Computed values

* CdCaSe2 in P4/nmm: ensemble Monte Carlo (on r²SCAN's valleys corrected by HSE06) percentage fall in electron velocity from its maximum on doubling the field 3 %, peak drift velocity v_p of electrons 0.72 10⁷ cm/s, field E at which electron v_d reaches 90% of v_max 36 kV/cm, electron mobility parallel to the electric field (Monte Carlo) 220 cm2/V·s, mean electron energy ⟨E⟩ (F = 100 kV/cm) 0.231 eV, transient electron drift velocity averaged over the initial 50 nm at 100 kV/cm 1.06 10⁷ cm/s
* Be4KP3 in P4/mmm: ensemble Monte Carlo (on r²SCAN's valleys corrected by HSE06) percentage fall in electron velocity from its maximum on doubling the field 8 %, peak drift velocity v_p of electrons 1.55 10⁷ cm/s, field E at which electron v_d reaches 90% of v_max 170 kV/cm, electron mobility parallel to the electric field (Monte Carlo) 180 cm2/V·s, mean electron energy ⟨E⟩ (F = 100 kV/cm) 0.075 eV, transient electron drift velocity averaged over the initial 50 nm at 100 kV/cm 1.05 10⁷ cm/s
* defect chalcopyrite Al2CdTe4 in I-4: ensemble Monte Carlo (on r²SCAN's valleys corrected by HSE06) percentage fall in electron velocity from its maximum on doubling the field 18 %, peak drift velocity v_p of electrons 0.93 10⁷ cm/s, field E at which electron v_d reaches 90% of v_max 37 kV/cm, electron mobility parallel to the electric field (Monte Carlo) 350 cm2/V·s, mean electron energy ⟨E⟩ (F = 100 kV/cm) 0.229 eV, transient electron drift velocity averaged over the initial 50 nm at 100 kV/cm 1.13 10⁷ cm/s
* Mg2GeO4 in Fd-3m: ensemble Monte Carlo (on r²SCAN's valleys corrected by HSE06) percentage fall in electron velocity from its maximum on doubling the field 24 %, peak drift velocity v_p of electrons 2.38 10⁷ cm/s, field E at which electron v_d reaches 90% of v_max 540 kV/cm, electron mobility parallel to the electric field (Monte Carlo) 290 cm2/V·s, electric field at peak electron drift velocity 780 kV/cm, mean electron energy ⟨E⟩ (F = 300 kV/cm) 0.088 eV
* ZnMgS2 in P-4m2: ensemble Monte Carlo (on r²SCAN's valleys corrected by HSE06) percentage fall in electron velocity from its maximum on doubling the field 25 %, peak drift velocity v_p of electrons 1.83 10⁷ cm/s, field E at which electron v_d reaches 90% of v_max 89 kV/cm, electron mobility parallel to the electric field (Monte Carlo) 350 cm2/V·s, electric field at peak electron drift velocity 120 kV/cm, mean electron energy ⟨E⟩ (F = 100 kV/cm) 0.200 eV
* wurtzite-derived magnesium germanium nitride: ensemble Monte Carlo (on r²SCAN's valleys corrected by HSE06) percentage fall in electron velocity from its maximum on doubling the field 37 %, peak drift velocity v_p of electrons 2.73 10⁷ cm/s, field E at which electron v_d reaches 90% of v_max 210 kV/cm, electron mobility parallel to the electric field (Monte Carlo) 1000 cm2/V·s, electric field at peak electron drift velocity 300 kV/cm, mean electron energy ⟨E⟩ (F = 300 kV/cm) 0.447 eV
* AgZn2GaS4 in I-42m: ensemble Monte Carlo (on r²SCAN's valleys corrected by HSE06) percentage fall in electron velocity from its maximum on doubling the field 33 %, peak drift velocity v_p of electrons 1.84 10⁷ cm/s, transient electron drift velocity averaged over the initial 50 nm at 100 kV/cm 2.23 10⁷ cm/s, v_drift (electrons, F = 100 kV/cm) 1.55 10⁷ cm/s
* Hg2SrSe2S in Cmc2_1: ensemble Monte Carlo (on r²SCAN's valleys corrected by HSE06) (remark: with imaginary phonons left out, with the atoms held under strain) percentage fall in electron velocity from its maximum on doubling the field 33 %, peak drift velocity v_p of electrons 0.96 10⁷ cm/s, field E at which electron v_d reaches 90% of v_max 46 kV/cm, electron mobility parallel to the electric field (Monte Carlo) 200 cm2/V·s, electric field at peak electron drift velocity 61 kV/cm, mean electron energy ⟨E⟩ (F = 100 kV/cm) 0.549 eV